Calculated properties

Within r2SCAN, an O atom (bonded to 2 Ga and 1 Zn; 3.36 Å from the defect) at an O vacancy holding two H (charge +2; as one H on metal and a hydroxyl; the missing O was bonded to 2 Ga and 1 Zn; nearest metals Ga at 1.8 Å, Ga at 2.1 Å, Zn at 2.5 Å, Ga at 2.9 Å and Ga at 3.1 Å) in amorphous Ga-Zn mixed oxide with a molar Ga-to-Zn ratio of 5:1 (remark: not checked against measurements; a learned potential made the glass; without the cell's charged background, about 0.2 eV higher per unit of positive charge; with the core hole its sign may differ) is found to have an initial-state ΔBE(O 1s) vs. the O mean in the defect-free film of -0.05 eV and an initial-state contribution to the O 1s binding energy shift, referenced to the same atom with no defect present of 0.11 eV.
single Y atom on S-deficient freestanding monolayer 1T-PtS2, with a closest pair of S atoms removed from the top and bottom surfaces was studied in HSE06+rVV10 on r2SCAN+rVV10 geometries (remark: the same calculation in r2SCAN+rVV10 missed its lab check; the empty opening is metastable), where its saddle-point energy for passing through, measured from the free-atom limit equals -6.09 eV and its transition-state energy of through-layer migration, adatom on the pristine layer as reference equals -1.10 eV.
vanadium impurity at the CSL Σ3 (111)[1-10] symmetric tilt boundary in face-centred cubic copper (one solute atom per 0.66 nm²) was studied in r2SCAN (remark: only its sign was checked against measurements), where its Rice-Wang change in work of separation per solute atom, solute at its most stable site on either fracture surface (negative if embrittling) equals -0.03 eV and its work of separation with solute minus that without, per area (solute at the most stable site of either fracture surface) equals -0.01 J m-2.
Within HSE06 ΔSCF on r2SCAN+rVV10 geometries, a Cl atom (bonded to Ge of the surface; accepting an H bond from O) of reacted HCl (split into Cl (on Ge) and H2O (with OH from the slab, with no bond to the surface)) on Ge(100)-(2×1) slab with one OH at the same end of every dimer in a row and one H at the opposite end (coverage 0.78 per nm²) (remark: not checked against measurements; other products may be lower) is found to have a Cl 2p3/2 binding energy shift relative to Cl bonded to H in gas-phase HCl of -3.83 eV.